Calculated properties

compound  case  theory  remark  bulk-normalized out-of-plane polarization at the film's midplane [%]
polar orthorhombic Hf0.5Zr0.5O2(111) thin film (space group Pca2_1) with iridium (111) top and bottom electrodes shorted together  6 cation planes thick, ordered alloy, fcc Ir strained to fit the film, abrupt single-domain model, polarization counted from cubic fluorite, with 1/2 O removed for each outermost cation at its top interface, polarized toward the top interface  r2SCAN+rVV10  not checked against measurements  98
a shorted capacitor of tetragonal (P4mm) PbTiO3 (001) between Al(001) electrodes  16 cation planes thick, ending in TiO2 below and PbO above, fcc Al strained to fit the film, abrupt single-domain model, polarized away from the top interface  r2SCAN+rVV10  not checked against measurements; an electrode reconstructed; carriers spilled into the film in r2SCAN+rVV10, so barriers and fields reflect a pinned band edge, not the interface  76